F/AlN(0001) at θ = 0.75 F per surface Al, Al atom (in AlCl2; bonded to 2 Cl, and to 2 F of the surface) of reacted AlCl3 (split into AlCl2 (on Al and F) and Cl (on Al)), at a coverage of 1.00/nm² by HSE06 ΔSCF on r²SCAN+rVV10 geometries (remark: its lab check passed, but had no case like this; the slab has an unscreened polarization field; the slab's own field lowers the top's lines by roughly 0.55 eV against the substrate's; its calibration, in a metal, may not carry over; other products may be lower) -> Al 2p3/2 core-level binding energy (CLBE, from the surface's pre-adsorption vacuum level, aligned to one measured peak) 82.59 eV
bare α-Al2O3(0001), surface Al atom (bonded to 3 O, and to C of the adsorbate; 0.4 Å above the adsorbate-free surface's top heavy atom) beside intact adsorbed ZnEt2, coverage 0.73 per nm² by PBEsol ΔSCF on r²SCAN+rVV10 geometries (remark: its lab check passed, but had no case like this; its calibration, in a metal, may not carry over; at best metastable, as a reacted form is lower) -> Al 2p3/2 core-level binding energy (CLBE, from the surface's pre-adsorption vacuum level, aligned to one measured peak) 78.47 eV
bare RuAl (110) substrate, surface Al atom (bonded to 6 Ru and 3 Al, and to 2 Si of the adsorbate; level with the adsorbate-free surface's top heavy atom) beside reacted trisilylamine (split into H4NSi3 (on Al and Ru) and 5 × H (on Ru)), at a coverage of 1.00/nm² by r²SCAN ΔSCF on r²SCAN+rVV10 geometries (remark: its lab check passed, but had no case like this; its calibration, in a metal, may not carry over; other products may be lower) -> binding energy of the Al 2p3/2 photoemission line (zero at the Fermi level, calibrated using one measured line) 72.20 eV